DFT results

HSEsol predicts that Ba8O(O2)7 (I4mm) has a mean atomic volume of 16 A^3/atom.
r²SCAN gives Dy₅Lu₃Ir₂Al₂ (F-43m) a mean atomic volume of 25 A^3/atom.